Ga3Al2N5 (R3m), neutral Al vacancy (site 2 of 2), 40-atom cell, from the pure elements
functional: SevenNet-l3i5 (machine-learned potential)
defect formation enthalpy ΔHf: 8.79 eV

InSb3Te6, neutral antisite tellurium on the antimony sublattice (Te_{Sb}) (site 1 of 3) in a sheet, 20-atom cell, from the pure elements
functional: MACE-MPA-0 (machine-learned potential)
defect formation enthalpy ΔHf: 0.71 eV

trigonal cadmium mercury zinc sulfide CdHgZn6S8 (P3m1), neutral sulfur vacancy defect (Vac_{S}) (site 4 of 8), 48-atom cell, from the pure elements
functional: PET-MAD-S 1.6 (machine-learned potential)
defect formation enthalpy ΔHf: 4.21 eV

monoclinic ordered TiSi0.5Ge0.5 (C2/m), neutral antisite titanium on the germanium sublattice (Ti_{Ge}), 32-atom cell, from the pure elements
functional: PET-OMAD-S (machine-learned potential)
defect formation enthalpy ΔHf: 0.27 eV